Simulation summary

Within TM, ZrPt6Ag intermetallic (#38) (remark: doubtful: it includes the strain energy of another functional's geometry) is found to have a ΔH_f of -0.51 eV/atom. VCrPt6 intermetallic (#187) was studied in MACE-MPA-0 (machine-learned potential), where its modulus of rigidity (Hill average) equals 78.11 GPa, its Hill Young's modulus E_H equals 210.8 GPa, its single-crystal elastic constant C11 equals 408.2 GPa, its single-crystal elastic constant C12 equals 190.9 GPa, its single-crystal elastic constant C13 equals 146.9 GPa and its single-crystal elastic constant C33 equals 335.1 GPa. Within HSE, C14 Cr2Ti (under an applied pressure of 6 GPa) is found to have a computed E_gap of 0.00 eV. Within r²SCAN, LiO2 (Pa-3) (at 2.5 GPa) is found to have a computed E_gap of 0.00 eV.